compound  space group  system  theory  energy of substitution [eV]
LaCoNiAs2  Cmme  P substituting for As (4-fold site), 1 in 12  r2SCAN+SOC  -0.5